DFT results

The (1 1 1) surface of tricopper silicide (Cu3Si) (Pm-3m) (10.4-Å-thick slab) was studied in r²SCAN+rVV10 (remark: doubtful: it includes the strain energy of another functional's geometry), where its γ_surf equals 1.49 J m-2.
Beryllium substituting for magnesium in HgMg2Se4Zn (I-42m) (1 out of 8) was studied in DFT (r2SCAN), where its lattice constant a equals 5.919 Å, its lattice parameter c equals 11.59 Å, its average distance from the dopant site to its 4 nearest neighbors equals 2.291 Å and its per-atom volume change ΔV/V0 equals -2.579 %.
A neutral Mo-on-Al antisite (next to 7 Al, 3 Cu and 2 Mo) in TaMoCuAl8 (Cm) (33-atom cell, from the pure elements) was studied in PET-OMat-S (machine-learned potential), where its defect formation energy equals 0.72 eV.
NbPdSi(1 1 0) surface (Pnma) (8.1-Å-thick slab) was studied in DFT (PBEsol), where its WF equals 4.22 eV.
A sheet of Br6GeMn2 (C2/m) (2L) was studied in rVV10, where its ionization energy equals 6.14 eV.
Within vdW-DF-cx, a neutral selenium antisite on the polonium site (site 2 of 2) in Cs3PoSe (P-6) (30 atoms/cell) is found to have a calculated widest band gap in the vicinity of the Fermi level of 1.096 eV and a calculated electronic gap between occupied and empty levels of 1.096 eV.
A (0001) film of La (about 15 Å thick) was studied in DFT (r2SCAN), where its electronic density of states near the Fermi level (within about 0.2 eV) equals 2.331 states/eV per atom.
Within MACE-MPA-0 (machine-learned potential), lead at a substitutional site (14-fold site) in omega-titanium (1 out of 36) is found to have a substitution energy E_sub of 0.05 eV.
Within DFT (r2SCAN), a neutral missing sodium atom in GeNa2PbSe4 (Cm) (32-atom host supercell, chemical potentials taken from the elemental phases) is found to have a defect formation energy of 2.79 eV.
orthorhombic gadolinium indate(1 0 0) surface (8.8-Å-thick slab) was studied in v2-sregTM, where its net magnetic moment μ equals 1.40 μB/atom.
Within DFT (LDA), the (11-20) surface of Ti2InN (R3m) (6.1 Å film) is found to have an electronic density of states near the Fermi level (within about 0.2 eV) of 0.690 states/eV per atom.
Within r²SCAN+rVV10, the (010) surface of Ca2MnO4 (Pbam) (4.6 Å film) is found to have a net magnetic moment μ of 0.43 μB/atom.
PoTi (P63/mmc) was studied in hybrid DFT (HSE06), where its electronic density of states near the Fermi level (within about 0.4 eV) equals 0.628 states/eV per atom.
AsGe2Pd6 (P-62m) was studied in DFT (PBEsol), where its volume per atom equals 14.8 Å³/atom.
Within DFT (r2SCAN), magnesium substituting for tungsten in epsilon-Fe2N-type ditungsten carbide (1 out of 18) is found to have a substitution energy E_sub of -0.05 eV.
Sr4Ir2O9 (P-3m1) was studied in hybrid DFT (HSE06), where its net magnetic moment μ equals 0.27 μB/atom.
Within DFT (r2SCAN), a neutral Y vacancy in YCuSi (P4/nmm) (24-atom cell) is found to have an electronic density of states near the Fermi level (within about 0.4 eV) of 0.378 states/eV per atom.
NaLiMnI4 (I-4) was studied in hybrid DFT (HSE06), where its average electron effective mass equals 0.35 m_e.
Within DFT (PBEsol), a neutral missing platinum atom in La4PtZn3 (P4/mmm) (32 atoms/cell) is found to have an electronic density of states near the Fermi level (within about 0.4 eV) of 0.942 states/eV per atom.
Within DFT (r2SCAN), Ca2Ir5B4 (Fmmm) is found to have an electronic density of states near the Fermi level (within about 0.4 eV) of 0.309 states/eV per atom.
Antimony substituting for zinc in BBr2KO3Zn2 (R32) (1 out of 14) was studied in DFT (r2SCAN), where its net spin magnetisation per cell equals 1 Bohr magnetons and its maximum spin magnetic moment on a single atom equals 0.204 Bohr magnetons.
CHf2Sn(11-20) surface (R3m) (9.9-Å-thick slab) was studied in r²SCAN+SOC (remark: doubtful: it includes the strain energy of another functional's geometry), where its γ_surf equals 2.13 J m-2.
Sulfur substituting for nitrogen (site 4 of 4) in In5N4P (Cm) (1 out of 12) was studied in PBEsol+D3(BJ), where its electronic density of states near the Fermi level (within about 0.4 eV) equals 0.105 states/eV per atom.
Within SevenNet-0 (machine-learned potential), a neutral La vacancy (14-fold site) in La5Ga2Sn (I4/mcm) (32-atom cell, from the pure elements) is found to have a defect formation energy of 1.03 eV.
Within BEEF-vdW, Co4Sb2Sc(1 0 0) surface (P42/mnm) (10.9-Å-thick slab) (remark: doubtful: it includes the strain energy of another functional's geometry) is found to have a γ_surf of 1.26 J m-2.
CoIr(10-11) surface (P-3m1) (4.4-Å-thick slab) was studied in DFT (r2SCAN), where its calculated electronic band gap equals 0.00 eV.
HgMg2Te5Zn2(1 0 0) surface (Imm2) (6.7-Å-thick slab) was studied in HISS, where its calculated electronic band gap equals 2.82 eV.
In the lab, SrSnO3 (Pnma) shows a band gap of 4.16 eV. Within hybrid DFT (HSE06), strontium stannate (SrSnO3) (Imma) is found to have a calculated widest band gap in the vicinity of the Fermi level of 3.529 eV and a calculated electronic gap between occupied and empty levels of 3.529 eV.
A neutral missing silver atom in AgAu4Nb (P4/mmm) (24-atom host supercell, chemical potentials taken from the elemental phases) was studied in SCAN (remark: doubtful: it includes the strain energy of another functional's geometry), where its defect formation energy equals 0.86 eV.
Within hybrid DFT (HSE06), a (110) film of LaCN2F (about 13 Å thick (on the ordered crystal's own axes)) is found to have a calculated electronic band gap of 4.11 eV.
BiK2Rb (Fm-3m) was studied in GW (G0W0 from r²SCAN), where its calculated widest band gap in the vicinity of the Fermi level equals 0.903 eV and its calculated electronic gap between occupied and empty levels equals 0.903 eV.
Co4Hf2Si4Zr (Immm) was studied in MACE-MPA-0 (machine-learned potential), where its polycrystalline shear modulus in the Voigt-Reuss-Hill approximation equals 112.1 GPa, its Young's modulus E in the Hill approximation equals 283.0 GPa, its highest zone-center phonon frequency of the computed cell equals 409.7 cm⁻¹, its energy relative to the composition-weighted average of Hf3Co4Si4 and Zr3Co4Si4 in their Immm forms equals -12.45 meV atom⁻¹, its Poisson's ratio (Voigt–Reuss–Hill average) equals 0.262 and its isotropic aggregate VP equals 6.390 km/s.